Task: estimate the DFT-r2SCAN result for PuPd2Si2 (space group I4/mmm, #139).
Answer: shortest Si–Si distance 2.33 Å, closest Pd–Si contact distance 2.47 Å and closest Pu–Si contact distance 3.15 Å

Task: estimate the DFT-r2SCAN result for RbAg2Ca2F7 (space group C2/m).
Answer: closest Ca–F contact distance 2.20 Å, closest Ag–F contact distance 2.36 Å and closest Rb–F contact distance 3.02 Å

Q: What does DFT-r2SCAN give for Sc3HfZn4 (space group P4/mmm, #123)?
A: The closest Hf–Zn contact distance is 2.86 Å and the closest Sc–Zn contact distance is 2.87 Å.

Q: What does r2SCAN+U give for CuPtWO6 (space group Pc, #7)?
A: The closest W–O contact distance is 1.85 Å, the closest Cu–O contact distance is 1.94 Å and the closest Pt–O contact distance is 1.95 Å.

Task: estimate the r2SCAN+rVV10 result for BiTeBr (space group P63mc, #186).
Answer: closest Bi–Te contact distance 3.02 Å and closest Bi–Br contact distance 3.10 Å

Q: What does DFT-r2SCAN give for Na3ZnB5O10 (space group P21/c, #14)?
A: The closest B–O contact distance is 1.33 Å, the closest Zn–O contact distance is 1.93 Å and the closest Na–O contact distance is 2.27 Å.

Q: What does DFT-r2SCAN give for Sr4RuNbO8 (space group Cmmm, #65)?
A: The closest Nb–O contact distance is 1.95 Å, the closest Ru–O contact distance is 2.01 Å and the closest Sr–O contact distance is 2.40 Å.

Task: estimate the DFT-r2SCAN result for CaTaNi10 (space group Pmmm, #47).
Answer: shortest Ni–Ni distance 2.29 Å, closest Ta–Ni contact distance 2.59 Å and closest Ca–Ni contact distance 2.80 Å

Q: What does r2SCAN+rVV10 give for Fr5InCl6 (space group C2/m)?
A: The closest In–Cl contact distance is 3.26 Å and the closest Fr–Cl contact distance is 3.47 Å.

Task: estimate the DFT-r2SCAN result for ZrNi9Al2 (space group P4/mmm).
Answer: closest Ni–Al contact distance 2.48 Å, shortest Ni–Ni distance 2.48 Å and closest Zr–Ni contact distance 2.56 Å

Q: What does DFT-r2SCAN give for Y3Au4Sn4 (space group Immm, #71)?
A: The closest Au–Sn contact distance is 2.70 Å, the closest Y–Sn contact distance is 3.16 Å and the closest Y–Au contact distance is 3.18 Å.

Q: What does r2SCAN+U give for Mn(CO3)2 (space group P21/c)?
A: The closest C–O contact distance is 1.28 Å and the closest Mn–O contact distance is 1.89 Å.

Q: What does DFT-r2SCAN give for ScZr5 (space group Cm, #8)?
A: The shortest Zr–Zr distance is 3.15 Å and the closest Sc–Zr contact distance is 3.16 Å.

Task: estimate the r2SCAN+U result for MoP4O12 (space group C2/c, #15).
Answer: closest P–O contact distance 1.44 Å and closest Mo–O contact distance 1.98 Å

Q: What does DFT-r2SCAN give for ordered Ni3Ge0.5Si0.5 (space group P4/mmm, #123)?
A: The shortest Ni–Ni distance is 2.44 Å, the closest Ni–Si contact distance is 2.44 Å and the closest Ni–Ge contact distance is 2.47 Å.

Task: estimate the r2SCAN+rVV10 result for Tl3ErSc2Te6 (space group C2/m, #12).
Answer: closest Sc–Te contact distance 2.95 Å, closest Er–Te contact distance 3.03 Å and closest Tl–Te contact distance 3.38 Å

Q: What does r2SCAN+rVV10 give for Y3PtTe (space group P21/m, #11)?
A: The closest Y–Pt contact distance is 2.78 Å and the closest Y–Te contact distance is 3.12 Å.

Q: What does DFT-r2SCAN give for Y2Pd4Zn5 (space group Fmmm, #69)?
A: The closest Pd–Zn contact distance is 2.55 Å, the shortest Zn–Zn distance is 2.61 Å and the closest Y–Pd contact distance is 3.01 Å.

Task: estimate the DFT-r2SCAN result for MgPt5Te (space group P4/mmm).
Answer: closest Pt–Te contact distance 2.70 Å, closest Mg–Pt contact distance 2.78 Å and shortest Pt–Pt distance 2.78 Å

Task: estimate the DFT-r2SCAN result for SrScMg2In4 (space group R-3m, #166).
Answer: closest Mg–In contact distance 2.92 Å, closest Sc–In contact distance 3.06 Å and closest Sr–In contact distance 3.50 Å

Task: estimate the DFT-r2SCAN result for SrAgZn (space group P-6m2).
Answer: closest Ag–Zn contact distance 2.65 Å and closest Sr–Ag contact distance 3.40 Å

Q: What does DFT-r2SCAN give for Li8TcO6 (space group R-3)?
A: The closest Li–O contact distance is 1.87 Å and the closest Tc–O contact distance is 2.05 Å.

Task: estimate the DFT-r2SCAN result for KSrBiHfO6 (space group F-43m, #216).
Answer: closest Hf–O contact distance 2.06 Å, closest Bi–O contact distance 2.08 Å, closest K–O contact distance 2.92 Å and closest Sr–O contact distance 2.92 Å

Task: estimate the DFT-r2SCAN result for La2Pd4Sb3As (space group P-4m2, #115).
Answer: closest Pd–As contact distance 2.61 Å, closest Pd–Sb contact distance 2.61 Å and closest La–Sb contact distance 3.44 Å